Simulation summary

Compound, Symmetry, Case, Method, Remark, Result
rhombohedral B3N2VZr4, "R-3m, no. 166", -, PET-OMat-S (machine-learned potential), -, c44 147.9 GPa; VRH Poisson's ratio 0.262; aggregate compressional wave velocity V_P 7.550 km/s; transverse acoustic velocity v_T in polycrystalline form 4.289 km/s; elastic-constant Debye temperature T_D 609.8 K
MgZn5S4Se2, P3m1, -, r2SCAN+D4, -, electron effective mass m* 0.18 m₀
trigonal AlInN3Sc, "P3m1, no. 156", -, SevenNet-l3i5 (machine-learned potential), -, c44 51.36 GPa; VRH Poisson's ratio 0.336; aggregate compressional wave velocity V_P 6.915 km/s; transverse acoustic velocity v_T in polycrystalline form 3.435 km/s; elastic-constant Debye temperature T_D 479.6 K
cubic AgCdF3, "Pm-3m, no. 221", -, DFT-PBEsol, doubtful, harmonic mean of the directional hole effective masses 0.932 m₀
tetragonal SbSe3Sm4, "I4/mmm, no. 139", -, HISS, -, computed bandgap 0.00 eV
orthorhombic O8V2W, "Cmm2, no. 35", +0.5% equibiaxial strain in (001), DFT (r2SCAN), -, unit-cell parameter a 3.711 Å; b 19.37 Å; lattice constant c 3.950 Å; mass density 4.840 g/cc; mean nearest-neighbour (NN) spacing 1.747 Å; shortest bond length from V to its first coordination sphere 1.604 Å
monoclinic I3TlZn, "C2/m, no. 12", -, rev-vdW-DF2, -, electron effective mass m* 0.39 m₀
TiNbSb, Pnma, -, DFT (r2SCAN), -, average volume per atom 19.2 Å³ per atom
cubic CuIrSc2, "Fm-3m, no. 225", -, DFT (r2SCAN), -, average volume per atom 16.7 Å³ per atom
tetragonal AlIrLiNb, "P-42m, no. 111", "+1.6% biaxial strain in (100), no Poisson relaxation", r2SCAN+SOC, -, density of states within about 0.4 eV of the Fermi energy 0.193 states/eV per atom
CaIn2Sb, P4/mmm, at 3 GPa, hybrid DFT (HSE06), -, computed bandgap 0.00 eV
monoclinic AsB3InP3, "Cm, no. 8", 2 GPa, SevenNet-0 (machine-learned potential), -, average volume per atom 14.6 Å³ per atom